Calculated properties

r²SCAN+rVV10 predicts that the etch step *Zn + *OH + HF(g) + NH3(g) → *Zn-F + H2O(g) + NH3(g) (HF turning OH into H2O, with NH3 as the proton's relay, with its F going to Zn) on a-InGaZnO₄ surface, OH coverage 6.9 nm⁻² (surface unit cell of 1.16 nm²) (remark: one patch of a glass that a learned potential made; the saddle covers only a later part of the step; the surface is metastable, as it has a lower form) has a Zn-F distance at the transition state (a bond that the reaction forms) of 1.93 Å, a N-H distance at the transition state (a bond that the reaction forms) of 1.03 Å, a O-H distance at the transition state (a bond that the reaction forms) of 1.17 Å, a F-H distance at the transition state (a bond that the reaction breaks) of 1.73 Å, a N-H distance at the transition state (a bond that the reaction breaks) of 1.34 Å and a O-In distance at the transition state (a bond that the reaction breaks) of 2.13 Å.